Calculated properties

When In₃Ni₂ (P3̄m1) is calculated with r2SCAN meta-GGA, the average DOS within approximately ±0.2 eV of the Fermi level is 0.320 states/eV per atom.